First-principles data

Task: estimate the rev-vdW-DF2 result for Si adatom on Ir(111).
Answer: shortest interfacial Si–Ir bond, adsorbate Si to surface Ir 2.36 Å

Q: What does rev-vdW-DF2 give for the cyclic fragment cyclo[C(CH2CH3)(SiCl2)CHCHCHCH] on the Si-terminated IrSi(011) slab (cell axes b < a < c)?
A: The shortest interfacial Si–Ir bond, adsorbate Si to surface Ir is 2.35 Å, the shortest interfacial C–Si bond, adsorbate C to surface Si is 1.93 Å, the shortest interfacial C–Ir bond, adsorbate C to surface Ir is 2.35 Å, the longest C–C bond in the adsorbed species is 1.57 Å, the adsorbate C–Si bond length is 1.90 Å and the adsorbate Si–Cl bond length is 2.12 Å.